{"compound": "rhombohedral MgCN₂", "space_group": "R3̄m, #166", "method": "r2SCAN+rVV10", "formation energy from the elements [eV/atom]": -0.79, "observed": "formation enthalpy = -0.6537 eV/atom"}
{"compound": "rhombohedral Na₄BaTe₂", "space_group": "R3m, #160", "method": "r2SCAN+rVV10", "formation energy from the elements [eV/atom]": -1.01}
{"compound": "hexagonal Ca₂Pb", "space_group": "P6₃/mmc, #194", "method": "r2SCAN", "formation energy from the elements [eV/atom]": -0.70, "observed": "Ca2Pb (Pnma): formation enthalpy = -51.5 kcal/mol, or -0.744 eV/atom (298 K)"}
{"compound": "rhombohedral Co₂NiBeSi₄", "space_group": "R3̄m, #166", "method": "r2SCAN", "formation energy from the elements [eV/atom]": -0.40}
{"compound": "La2Zn2I", "space_group": "R-3m", "method": "r2SCAN", "formation energy from the elements [eV/atom]": -0.81}
{"compound": "cubic LuHfIr₂", "space_group": "Fm3̄m, #225", "method": "PBEsol", "formation energy from the elements [eV/atom]": -0.85}
{"compound": "cubic Hf₃HgN", "space_group": "Pm3̄m, #221", "method": "r2SCAN", "formation energy from the elements [eV/atom]": -0.80}
{"compound": "CaLaN2H", "space_group": "Pmn21", "method": "r2SCAN+rVV10", "formation energy from the elements [eV/atom]": -1.19}
{"compound": "double perovskite Sr₂CaTeO₆", "method": "r2SCAN", "formation energy from the elements [eV/atom]": -2.62}
{"compound": "rhombohedral Ca₃Au₅P₄", "space_group": "R3̄m, #166", "method": "r2SCAN+rVV10", "formation energy from the elements [eV/atom]": -0.75}
{"compound": "RbGeH3", "space_group": "Cm", "method": "r2SCAN+rVV10", "formation energy from the elements [eV/atom]": -0.18}
{"compound": "trigonal NaMg₂Sb₂", "space_group": "P3̄m1, #164", "system": "spin-unpolarized", "method": "r2SCAN", "formation energy from the elements [eV/atom]": -0.46}
{"compound": "C15 NaPt₂", "method": "r2SCAN", "formation energy from the elements [eV/atom]": -0.44}
{"compound": "orthorhombic K₃Tl₃As₂", "space_group": "Cmmm, #65", "method": "r2SCAN", "formation energy from the elements [eV/atom]": -0.25}
{"compound": "orthorhombic ordered Ga₀.₅Al₀.₅IBr", "space_group": "Fmm2, #42", "method": "r2SCAN+D4", "formation energy from the elements [eV/atom]": -0.82}
{"compound": "tetragonal SrBeAsH", "space_group": "P4/nmm, #129", "method": "r2SCAN", "formation energy from the elements [eV/atom]": -0.77}
{"compound": "cubic LiPd₂Zn", "space_group": "Fm3̄m, #225", "method": "PBEsol", "formation energy from the elements [eV/atom]": -0.56}
{"compound": "monoclinic Ca(SCN)₂", "space_group": "C2/c, #15", "method": "HSE06", "formation energy from the elements [eV/atom]": -0.41}
{"compound": "tetragonal Cd₂BeSi₂O₇", "space_group": "P4̄2₁m, #113", "method": "r2SCAN", "formation energy from the elements [eV/atom]": -2.44}
{"compound": "AcSbTe2", "space_group": "Amm2", "method": "rev-vdW-DF2", "formation energy from the elements [eV/atom]": -0.91}
{"compound": "orthorhombic BaTeO₃", "space_group": "Ama2, #40", "method": "r2SCAN", "formation energy from the elements [eV/atom]": -2.09}
{"compound": "monoclinic Rb₂CdSiO₄", "space_group": "P2₁, #4", "method": "r2SCAN", "formation energy from the elements [eV/atom]": -2.19}
{"compound": "Na2MgSnS4", "space_group": "P2/m", "method": "r2SCAN", "formation energy from the elements [eV/atom]": -1.19}
{"compound": "monoclinic LiSbS₂", "space_group": "P2₁/m, #11", "method": "r2SCAN+rVV10", "formation energy from the elements [eV/atom]": -0.74}
{"compound": "hexagonal SnS₂", "space_group": "P6₃/mmc, #194", "method": "r2SCAN+rVV10", "formation energy from the elements [eV/atom]": -0.49, "observed": "SnS2 (P-3m1): formation enthalpy = -154 kJ/mol (298 K)"}
{"compound": "tetragonal SrAu₂GaSi", "space_group": "P4/nmm, #129", "method": "r2SCAN", "formation energy from the elements [eV/atom]": -0.52}
{"compound": "orthorhombic SrZn₂O₃", "space_group": "Cmc2₁, #36", "method": "HSE06", "formation energy from the elements [eV/atom]": -1.94}
{"compound": "monoclinic KB₂F₇", "space_group": "C2, #5", "method": "r2SCAN", "formation energy from the elements [eV/atom]": -3.13}
{"compound": "rhombohedral Mg₇Pt₈Zn₂Ge₈", "space_group": "R3m, #160", "method": "r2SCAN", "formation energy from the elements [eV/atom]": -0.56}
{"compound": "KBeB3O6", "space_group": "R3", "method": "r2SCAN", "formation energy from the elements [eV/atom]": -2.61}
{"compound": "tetragonal K₇O₂Br₃", "space_group": "I4/mmm, #139", "method": "vdW-DF-cx", "formation energy from the elements [eV/atom]": -1.48}
{"compound": "TlSb3O4I2", "space_group": "Amm2", "method": "r2SCAN", "formation energy from the elements [eV/atom]": -1.05}